Within DFT (r2SCAN), CaPt3Y4 in I4/mcm is found to have a bulk modulus of 79 GPa. Within DFT (r2SCAN), Ba7CsIr12O38 in R3 is found to have a largest local moment of 0.47 Bohr magnetons, a saturation magnetization of 0.00 T and an absolute value of the spin polarization at EF of 0.00 %. Within DFT (r2SCAN), a neutral Co monovacancy (V_{Co}) in Al32Co15Zr12 in R-3m (Co-rich limit) is found to have a formation energy of 0.3 eV. The (30-1) surface of CrAl2C2 in C2 was studied in DFT (r2SCAN), where its γ_surf equals 1.7 J/m^2. Within DFT (r2SCAN), FeHfMn2SiTi in Cmc21 is found to have a shear modulus G of 88 GPa and an elastic modulus of 212 GPa. Mg3O12PbTi4 in Im-3 was studied in DFT (r2SCAN), where its enthalpy of formation equals -3.0 eV atom⁻¹. CsInO2 in R-3m was studied in DFT (r2SCAN), where its enthalpy of formation equals -1.6 eV atom⁻¹. CuNb2Ni5 in P4/mmm was studied in DFT (r2SCAN), where its enthalpy of formation equals -0.2 eV atom⁻¹. Within DFT (r2SCAN), the (100) surface of TaPt in Pmma is found to have a γ_surf of 2.4 J/m^2. La3Ge2Si in Pnma was studied in DFT (r2SCAN), where its net magnetic moment μ equals 0.0 μ_B/atom. Within DFT (r2SCAN), FeIr3 in P63/mmc is found to have a volume per atom of 14 Å^3/atom. In2SSe in P63mc was studied in r2SCAN+rVV10, where its shear modulus G equals 16 GPa and its elastic modulus equals 41 GPa. Within DFT (r2SCAN), La2O12ReSb2V in P21/m is found to have a ρ of 5.06 g/cm^3, a ΔE vs. competing phases of 75 meV per atom and a cohesive energy of 5.71 eV atom⁻¹. a Pt2RhSn3Sr3(21-31) slab in P-62m was studied in DFT (r2SCAN), where its γ_surf equals 0.9 J/m^2. Within DFT (r2SCAN), a Hf2Ni(312) slab in I4/mcm (spin-paired calculation) is found to have a γ_surf of 2.1 J/m^2. TaMoSe2S2 in P2/c was studied in DFT (r2SCAN) (remark: the magnetic order is undecided), where its net magnetic moment μ equals 0.0 μ_B/atom.